First-principles data

[optB86b-vdW] In3AlSb4 [C2, no. 5], V_Al×, 48 atoms per supercell: theoretical energy gap between occupied and unoccupied states = 0.000 eV
[DFT (LDA)] WMoSeTe3 [P3m1], Sb substituting for W (next to 6 Se), 25% Sb: theoretical energy gap between occupied and unoccupied states = 0.000 eV